Calculated properties

- Ag1 In1 Se1 Te1 [Cc, monoclinic], In vacancy: HSE06 hybrid DFT transition level ε(+1/+2) measured from the VBM 0.03 eV, transition level ε(+1/+2) measured down from the CBM 0.89 eV
- stannite-type Cu$_{2}$MnSnSe$_{4}$, Cu/Mn site exchange, charge: 0: r2SCAN meta-GGA formation energy of a close antisite pair 0.16 eV
- ZnSiSb2 [I-42d], O on Sb's site, in the growth that favours it most: r2SCAN+rVV10 with HSE06 band edges (remark: further charges may be stable) formation energy at the VBM for charge state +1 2.63 eV, formation energy at the VBM for charge state 0 3.26 eV, formation energy at the VBM for charge state -1 3.39 eV, formation energy at the VBM for charge state -2 4.35 eV, formation energy at the VBM for charge state -3 5.13 eV
- cubic Y$_{2}$O$_{3}$, vacancy–N complex (V$_{O}$–N$_{O}$): PBE0 E$_{b}$ (N$_{O}$ (q = +2) + V$_{O}$ (q = +2) → (N$_{O}$–V$_{O}$) (q = +4), positive means attraction) -0.51 eV, E$_{b}$ (N$_{O}$ (q = 0) + V$_{O}$ (q = +2) → (N$_{O}$–V$_{O}$) (q = +2), positive means attraction) 0.17 eV, E$_{b}$ (N$_{O}$ (q = -1) + V$_{O}$ (q = +2) → (N$_{O}$–V$_{O}$) (q = +1), positive means attraction) 0.93 eV, E$_{b}$ (N$_{O}$ (q = -1) + V$_{O}$ (q = +1) → (N$_{O}$–V$_{O}$) (q = 0), positive means attraction) 0.45 eV, E$_{b}$ (N$_{O}$ (q = -1) + V$_{O}$ (q = 0) → (N$_{O}$–V$_{O}$) (q = -1), positive means attraction) 0.09 eV, E$_{b}$ (N$_{O}$ (q = -1) + V$_{O}$ (q = -1) → (N$_{O}$–V$_{O}$) (q = -2), positive means attraction) -0.13 eV
- Ba2 Ca1 O6 U1 (10-1) [P2$_{1}$/c, monoclinic], top layer O, then O: r2SCAN meta-GGA γ$_{surf}$ 1.08 J/m2
- Li2O2 [C2/m], O vacancy, in equilibrium with the phases into which the crystal would decompose: r2SCAN with HSE06 band edges formation energy at the VBM for charge state 0 0.71 eV, formation energy at the VBM for charge state -1 3.34 eV
- zinc-blende CdTe, Zn hopping between interstitial positions, 2+ charge state: RPA+ on r2SCAN's orbitals (remark: this method missed its lab check) migration energy for three-dimensional diffusion 0.76 eV
- Eu1 Rh1 Si3 (100) [I4mm, tetragonal], top layer Eu1 Rh1 Si3, then Eu1 Rh1 Si3: r2SCAN meta-GGA half the trace of the surface stress tensor (tensile positive) 1.7 N/m
- F6 Ir1 Ni1 (0001) [P-31c, trigonal], top layer half a plane of Ni, then 3 F: r2SCAN meta-GGA γ$_{surf}$ 0.67 J/m2
- MgB4 [Pnma], (101) surface, ending in B over Mg, from the bulk band edges: HSE06 hybrid DFT ionization potential 2.59 eV
- orthorhombic SnSe [Pnma, orthorhombic], O dopant on a Se site, in the growth that favours it most: r2SCAN+rVV10 with HSE06 band edges formation energy at the VBM for charge state 0 0.80 eV, formation energy at the VBM for charge state -2 3.39 eV
- AgTaO3 [R-3c], interstitial Ag: r2SCAN with HSE06 band edges (remark: further charges may be stable) N$_{unpaired}$ (q = +3) 0.00, N$_{unpaired}$ (q = +2) 1, N$_{unpaired}$ (q = +1) 0.00
- Al1 Sr2 Te5 Y1 [Cmc2$_{1}$, orthorhombic], Mg dopant on an Al site: r2SCAN+rVV10 with HSE06 band edges zero-phonon line for electron capture in charge state 0 1.59 eV, Franck–Condon relaxation energy on electron trapping by the 0 charge state 0.62 eV, mean phonon energy ħω for electron capture at q = 0 14 meV, lower bound on the HR factor for electron capture at charge 0 42.8, classical barrier for nonradiative electron capture in the 0 charge state 0.38 eV, free-to-bound emission peak (radiative electron capture, initial q = 0) 0.98 eV
- GdV0.25Ga0.75O3 [Pnma], random alloy: r2SCAN+U average magnitude of the local Gd spin moment (atomic spheres) 6.86 μB, average magnitude of the local V spin moment (atomic spheres) 1.50 μB
- F1 La6 P5 (131) [C2/m, monoclinic], top layer F1 La6 P5, then F1 La6 P5: r2SCAN+rVV10 outward displacement of the outermost P atoms relative to the slab centre 0.03 angstrom, outward displacement of the outermost F atoms relative to the slab centre -0.33 angstrom
- rutile SnO2 [P42/mnm], Sb on Sn's site next to interstitial H: HSE06 hybrid DFT E$_{b}$ (Sb$_{Sn}$ (q = +1) + H$_{i}$ (q = +1) → (Sb$_{Sn}$–H$_{i}$) (q = +2), positive means attraction) -0.36 eV
- O7 Sr1 V3 (101) [Pmmn, orthorhombic], top layer O (out of VO), then 2 O, Sr, V (out of VO) and 2 O, from the bulk band edges: HSE06 hybrid DFT CBM depth below vacuum 2.72 eV
- Cu2 In2 S1 Te3 [C2, monoclinic], Cr dopant on a Cu site: HSE06 hybrid DFT transition level ε(0/+1) measured from the VBM 0.37 eV, transition level ε(0/+1) measured down from the CBM 0.62 eV
- TbTaO4 [C2/c], interstitial Tb: r2SCAN with HSE06 band edges (remark: further charges may be stable) ZPL for capture of a valence-band hole (initial charge state +2) 3.71 eV, lattice reorganization energy λ (h⁺ capture, initial q = +2) 0.64 eV, average phonon energy for hole capture in charge state +2 61 meV, lower-bound estimate of the Huang–Rhys parameter S for hole trapping in charge state +2 10.5, ΔE$_{b}$ (classical, nonradiative hole capture, q = +2) 3.71 eV, luminescence band maximum for radiative capture of a hole by the defect with charge +2 3.07 eV
- Pt1 Se1 Sn1 (010) [Pca2$_{1}$, orthorhombic], top layer Se, then Pt, from the bulk band edges: r2SCAN meta-GGA ionization potential 5.62 eV
- Gd2 O14 S2 Te2 Zn1 [P-1, triclinic], neutral O vacancy, site 2i at 0.13 0.77 0.93, O-rich: r2SCAN meta-GGA formation enthalpy 2.84 eV
- bixbyite In$_{2}$O$_{3}$ [Ia-3, cubic], vacancy–F complex (V$_{In}$–F$_{O}$): r2SCAN meta-GGA E$_{b}$ (F$_{O}$ (q = +1) + V$_{In}$ (q = -3) → (F$_{O}$–V$_{In}$) (q = -2), positive means attraction) 1.72 eV
- C1 P2 V4 (11-20) [P-62m, hexagonal], top layer 2 V, then 3 P: r2SCAN meta-GGA work function 4.48 eV
- Ge1 Mg1 Se3 [P2$_{1}$/m, monoclinic]: r2SCAN+rVV10 geometric thickness of one layer (without vdW radii) 8.10 angstrom, monolayer strain on release from the crystal -0.2 %, bulk layer spacing d 10.78 angstrom, shortest distance between atoms in adjacent layers 3.57 angstrom